First-principles data

HSE06 + one-dimensional multiphonon theory run on bixbyite In2O3 [Ia-3], Zn on In's site next to interstitial H, on the In site with 6 O neighbours at a mean 2.19 Å, net spin 1 μB at charge +1 and 0 μB at charge 0, in a metastable form at charge +1 (remark: the host also self-traps holes; from an extrapolated curve; such values missed their lab check badly, and real capture can be far faster) finished: direct MPE hole capture cross section at 300 K (initial charge 0) = 9.2e-16 cm², direct MPE hole capture cross section at 150 K (initial charge 0) = 1.3e-15 cm², direct MPE hole capture cross section at 450 K (initial charge 0) = 7.5e-16 cm², hole capture coefficient C_p at 300 K by direct multiphonon capture, initial charge state 0 = 4.8e-09 cm³/s, E_a(σ_p) near 300 K, q = 0 before capture = -0.01 eV
r2SCAN meta-GGA run on a-Ga-Zn-O (cation ratio Ga:Zn = 1:2), O atom (bonded to 2 Ga and 1 Zn; 2.82 Å from the defect) at an O vacancy holding one H (charge +1; as H on metal; the missing O was bonded to 3 Ga; nearest metals Ga at 1.8 Å, Ga at 1.9 Å, Ga at 2.5 Å, Zn at 3.4 Å and Zn at 3.6 Å) (remark: not checked against measurements; a learned potential made the glass; includes a lasting rearrangement of the glass; without the cell's charged background, about 0.2 eV higher per unit of positive charge; with the core hole its sign may differ) finished: initial-state oxygen 1s core-electron binding energy minus its mean value in the film without defects = 0.53 eV, O 1s binding energy shift in the initial-state approximation, relative to the same atom without the defect = 0.00 eV
G0W0@ωB97X-D3(BJ)//ωB97X-D3(BJ) run on gaseous PtF(acac), name: (acetylacetonato)fluoroplatinum (remark: not checked against measurements) finished: ionisation energy of occupied level 1, counted from the highest, degenerate levels grouped = 8.7 eV, ionisation energy of occupied level 2, counted from the highest, degenerate levels grouped = 9.2 eV, ionisation energy of occupied level 3, counted from the highest, degenerate levels grouped = 9.5 eV, ionisation energy of occupied level 4, counted from the highest, degenerate levels grouped = 9.6 eV, ionisation energy of occupied level 5, counted from the highest, degenerate levels grouped = 10.2 eV, ionisation energy of occupied level 6, counted from the highest, degenerate levels grouped = 11.4 eV
DD-PBE0 on HSE06 geometries run on 4H-CSi [P63mc], Ga–Sc complex (Ga_{Si}–Sc_{Si}), 4H polytype, charge -1, spin 1/2, on the hexagonal site of Si and the quasi-cubic site of Si, about Cs symmetry, nucleus: C with 2 Si at 1.82 to 1.83 Å, 1 Ga at 2.00 Å and 1 Sc at 2.12 Å, with the most spin finished: A_iso(¹³C) = 46.1 MHz, axial component b of the carbon-13 hyperfine tensor (A∥ = a + 2b) = 49.5 MHz, site spin magnetisation (Voronoi-cell integration) = 0.513 electrons
DFT (PBEsol) run on amorphous SiO2 with 4.1 OH per nm², band of the O-H stretch of weakly hydrogen-bonded OH bonded to Hf and Si (one mode per cell) at the reacting site after the step (O)2HfCl2* + H2O → (O)2HfCl(OH)* + HCl (earlier: HfCl4 binds at O-H and loses Cl as HCl, then the grafted group loses Cl as HCl to another O-H), 1.5 nm² cell (remark: not checked against measurements; one small patch, and a learned potential made the glass; the product may have lower forms) finished: infrared band strength per cell for out-of-plane polarisation = 47 km/mol
HSE06 hybrid DFT run on gallium phosphide (GaP), Cu incorporated on the Ga sublattice, charge 0, spin 1, about C3v symmetry, nucleus: Ga with 4 P at 2.34 to 2.37 Å, 3.8 Å from the atom with the most spin, mean of 3 alike (remark: sensitive to the k-mesh; rough, as it's sensitive to the k-mesh; the isotropic part lacks core polarization) finished: principal value of A(⁶⁹Ga) closest to zero = 0.24 MHz, intermediate-magnitude principal value of the ⁶⁹Ga hyperfine tensor = 0.48 MHz, largest-magnitude principal value of the ⁶⁹Ga hyperfine tensor = 8.26 MHz
HISS run on beta-Ga2O3 [C2/m], P incorporated on the O sublattice, O site, CN = 3 (Ga), d_avg = 1.91 Å, M = 0 μB (q = +1), 1 μB (q = 0), metastable at q = +1 (remark: one charge is never the lowest (negative U); this method missed its lab check) finished: (+1/0) defect level above the top of the valence band = 3.76 eV, (+1/0) defect level below the bottom of the conduction band = 1.63 eV
rev-vdW-DF2 run on SnSe2-supported SnSSe layer (Se-Sn-S bottom to top) in the registry halfway between AbC AcB and AbC BaC, stacking listed bottom to top, anions in uppercase, layers strained to a common in-plane lattice constant (remark: not checked against measurements) finished: electrostatic potential offset between vacuum plateaus (top minus bottom) = -327.6 mV